First-principles data

V_O + NH complex near the a-Al₂O₃/a-SiO₂ interface, at a depth of 1.2 Å in amorphous Al₂O₃ from interface 1 | TASK (remark: one site in one model; shallow levels aren't counted; the passivant doesn't stay bonded at the defect; a charge that is stable in HSE06 wasn't tried in r2SCAN) | stable charge with the Fermi level at the VBM of amorphous Al2O3 2 e | stable charge with the Fermi level at the CBM of amorphous Al2O3 0.00 e